Simulation summary

Task: estimate the r²SCAN result for TiRhAu in Cmcm.
Answer: average imaginary part of the interband relative permittivity (800–2500 nm) 32

Task: estimate the r²SCAN result for YHf2Ga4 in I4/mmm.
Answer: average imaginary part of the interband relative permittivity (800–2500 nm) 31

Q: What does r²SCAN give for ScRhIrZn in Pmmm?
A: The average imaginary part of the interband relative permittivity (800–2500 nm) is 22.

Q: What does r²SCAN give for Zr2Rh5ZnB2 in P4/mbm?
A: The average imaginary part of the interband relative permittivity (800–2500 nm) is 37.

Task: estimate the r²SCAN result for La3RhIrPdSn3 in P-6.
Answer: average imaginary part of the interband relative permittivity (800–2500 nm) 20

Q: What does r²SCAN give for Sc3PdSn3 in C2/m?
A: The average imaginary part of the interband relative permittivity (800–2500 nm) is 31.

Q: What does r²SCAN give for rutile PtO2?
A: The average imaginary part of the interband relative permittivity (800–2500 nm) is 1.5.

Q: What does r²SCAN+rVV10 give for CoRhSe4 in P2/m?
A: The average imaginary part of the interband relative permittivity (800–2500 nm) is 25.

Task: estimate the r²SCAN result for Sc3Hf2Zn3 in Immm.
Answer: average imaginary part of the interband relative permittivity (800–2500 nm) 32

Q: What does r²SCAN give for HoFe2B2 in I4/mmm?
A: The average imaginary part of the interband relative permittivity (800–2500 nm) is 27.

Task: estimate the r²SCAN result for TiVGa2 in P4/mmm.
Answer: average imaginary part of the interband relative permittivity (800–2500 nm) 29

Task: estimate the r²SCAN result for RuZn13 in C2/m.
Answer: average imaginary part of the interband relative permittivity (800–2500 nm) 40

Task: estimate the r²SCAN result for Sr2Rh2Cu15 in R-3m.
Answer: average imaginary part of the interband relative permittivity (800–2500 nm) 48

Task: estimate the r²SCAN result for Hf6NiGa2 in P-62m.
Answer: average imaginary part of the interband relative permittivity (800–2500 nm) 27

Q: What does r²SCAN give for RuPt2 in I4/mmm?
A: The average imaginary part of the interband relative permittivity (800–2500 nm) is 88.

Task: estimate the r²SCAN result for Hf6ON in R-3.
Answer: average imaginary part of the interband relative permittivity (800–2500 nm) 26

Task: estimate the r²SCAN result for La2Au3ZnSn4 in P-4m2.
Answer: average imaginary part of the interband relative permittivity (800–2500 nm) 29

Task: estimate the r²SCAN result for Y3CBi in Cmmm.
Answer: average imaginary part of the interband relative permittivity (800–2500 nm) 17

Q: What does r²SCAN give for TiRh5Ga2 in I4/mmm?
A: The average imaginary part of the interband relative permittivity (800–2500 nm) is 50.

Q: What does r²SCAN give for Sc2MnAlC in P4/mmm?
A: The average imaginary part of the interband relative permittivity (800–2500 nm) is 20.

Q: What does r²SCAN give for Th2NbB6C3 in P6/mmm?
A: The average imaginary part of the interband relative permittivity (800–2500 nm) is 32.

Task: estimate the r²SCAN result for ZrRhGe in Pnma.
Answer: average imaginary part of the interband relative permittivity (800–2500 nm) 25

Task: estimate the r²SCAN+rVV10 result for Y6Sn2SbSe3 in C2/m.
Answer: average imaginary part of the interband relative permittivity (800–2500 nm) 9.2

Task: estimate the r²SCAN result for ZrVW in Imma.
Answer: average imaginary part of the interband relative permittivity (800–2500 nm) 45

Q: What does r²SCAN give for Pd8Se2S in C2/m?
A: The average imaginary part of the interband relative permittivity (800–2500 nm) is 39.

Q: What does r²SCAN give for Au2NiAl in P4mm?
A: The average imaginary part of the interband relative permittivity (800–2500 nm) is 38.

Task: estimate the r²SCAN result for LaFe2Ga2C in P4/mmm.
Answer: average imaginary part of the interband relative permittivity (800–2500 nm) 32

Task: estimate the r²SCAN result for La2Rh4IrB4 in Fmmm.
Answer: average imaginary part of the interband relative permittivity (800–2500 nm) 27

Q: What does r²SCAN give for TiPt8 in I4/mmm?
A: The average imaginary part of the interband relative permittivity (800–2500 nm) is 55.

Task: estimate the r²SCAN result for Sr2PtSn in P21/m.
Answer: average imaginary part of the interband relative permittivity (800–2500 nm) 19

Q: What does r²SCAN give for LaPt2 in P6/mmm?
A: The average imaginary part of the interband relative permittivity (800–2500 nm) is 8.0.

Q: What does r²SCAN+rVV10 give for La4AuAsS2 in P2/m?
A: The average imaginary part of the interband relative permittivity (800–2500 nm) is 23.